compound & method & remark & result \\
\hline
a single Ti adatom on bare RuAl(110) & rev-vdW-DF2 & the same calculation in r2SCAN+rVV10 missed its lab check on barriers & lowest-barrier direction's hop activation energy 1.197 eV; adatom migration barrier for hopping in the second most favourable direction 1.278 eV \\
a single Ge adatom on bare NiAl(110) & r2SCAN+rVV10 & this method missed its lab check on barriers & lowest-barrier direction's hop activation energy 0.404 eV; adatom migration barrier for hopping in the second most favourable direction 0.589 eV \\
a single Ti adatom on monolayer h-BN under 1.5% of biaxial tension & HSE06//r2SCAN+rVV10 & the same calculation in r2SCAN+rVV10 missed its lab check on barriers & lowest-barrier direction's hop activation energy 0.186 eV \\
adsorbed Ti monomer on Ta(110) stretched biaxially by 3% & r2SCAN+rVV10 & not checked against measurements; functionals disagree on its spin & lowest-barrier direction's hop activation energy 0.272 eV \\